DFT results

When orthorhombic Ba₂Ta₂O₇ in #63 (temperature: 1600) is calculated with PET-MAD, the difference between the largest and the smallest expansion along the cell's axes, from 300 K to 1600 K, in dynamics under a universal potential is 27.5 10⁻⁶/K.